First-principles data

Within DFT (PBE), Cr3Si-type Mo$_{3}$Si is found to have a DOS within ~0.4 eV of E$_{F}$ of 0.482 states/eV per atom.